{"compound": "Ta₇Nb₅", "space_group": "Cmmm", "system": "Ti substitutional on Nb (TiNb) (site 3 of 3), sublattice concentration 1/10", "method": "HSE06", "energy of substitution [eV]": 0.2}
{"compound": "Mg₄AlSn", "space_group": "P4/mmm", "system": "Zn substitutional on Al (ZnAl), sublattice concentration 1/4", "method": "PBEsol", "energy of substitution [eV]": -0.2}
{"compound": "B₃Si", "space_group": "Imma", "system": "Cr substitutional on B (CrB) (site 2 of 4), sublattice concentration 1/24", "method": "GAM", "remark": "doubtful: it includes the strain energy of another functional's geometry", "energy of substitution [eV]": 4.3}
{"compound": "Zr₄NbNi₅Sn₅", "space_group": "R3m", "system": "Ge substitutional on Sn (GeSn) (site 5 of 5), sublattice concentration 1/15", "method": "r²SCAN+SOC", "remark": "doubtful: it includes the strain energy of another functional's geometry", "energy of substitution [eV]": -0.2}
{"compound": "Ti4TaN4", "space_group": "I4/m", "system": "W substituting for Ti, 1 in 16", "method": "r²SCAN+D3(BJ)-ATM", "energy of substitution [eV]": 2.9}
{"compound": "CaAg6Ga4", "space_group": "P-6m2", "system": "Pt substituting for Ag (10-fold site), 1 in 18", "method": "r²SCAN+rVV10", "remark": "doubtful: it includes the strain energy of another functional's geometry", "energy of substitution [eV]": -1.3}
{"compound": "Hg₄SiSe₆", "space_group": "Cc", "system": "Ge substitutional on Si (GeSi), sublattice concentration 1/4", "method": "PBEsol", "energy of substitution [eV]": 0.7}
{"compound": "ordered Hg₀.₇₅Zn₀.₂₅S₀.₅Se₀.₅", "space_group": "Pmm2", "system": "Br substitutional on Se (BrSe), sublattice concentration 1/8", "method": "r²SCAN+D3(BJ)", "remark": "doubtful", "energy of substitution [eV]": 0.0}